{"compound": "hydroxylated wurtzite ZnO(0001), with 5.6 bridging OH per nm²", "system": "surface Zn atom (bonded to 3 O, and to Cl of the adsorbate; 1.3 Å below the adsorbate-free surface's top heavy atom; one of 2 alike) beside reacted TaCl5 (split into Cl4Ta (on O and Zn) and Cl (on Zn)), coverage 0.92 per nm²", "method": "PBEsol ΔSCF on r2SCAN+rVV10 geometries", "remark": "its lab check passed, but had no case like this; the slab has an unscreened polarization field; the slab's own field lowers the top's lines by roughly 0.2 eV against the substrate's; other products may be lower", "core-level Zn 2p3/2 binding-energy shift (relative to the substrate's own line) [eV]": 0.22}